Simulation summary

When HgZnS2 (Pmn2_1) is calculated with DFT-PBEsol, the bulk modulus B is 68 GPa.
When BeCd3Te3S (Cm) is calculated with DFT-PBEsol, the bulk modulus B is 50 GPa.
When BaSiN2 (I-42d) is calculated with DFT-PBEsol, the bulk modulus B is 140 GPa.
We ran DFT-PBEsol on FrScSe2 (P6_3/mmc) and found that its bulk modulus B is 42 GPa.
When Y4AsP2Se (P2/m) is calculated with PET-OMat-S (machine-learned potential), the bulk modulus B is 79 GPa.
When IrRh (P-6m2) is calculated with DFT-PBEsol, the bulk modulus B is 342 GPa.
We ran DFT-r2SCAN on V3Cu (Cmmm) and found that its bulk modulus B is 184 GPa.
We ran DFT-PBEsol on Sc5In (P-62m) and found that its bulk modulus B is 62 GPa.
When In2Ga2S3Se (Cm) is calculated with SevenNet-0+D3(BJ) (machine-learned potential), the bulk modulus B is 32 GPa.
When GaAs (gallium arsenide) is calculated with AFQMC, the bulk modulus B is 83 GPa. When it is measured, the bulk modulus is 75.4 GPa (298 K, adiabatic).
When La2AsBi (R-3m) is calculated with DFT-PBEsol, the bulk modulus B is 61 GPa.
When SrLa2Hg3 (P4/mmm) is calculated with DFT-HSE06, the bulk modulus B is 43 GPa.